Simulation summary

1. ScSnH (No. 187): r²SCAN lightness in the CIE L*a*b* color space 76, a* -3, colour coordinate b* -2, colour coordinate C* (CIELAB) 3
2. Gd4Si3S12 (No. 14): r²SCAN spontaneous magnetization 0.37 T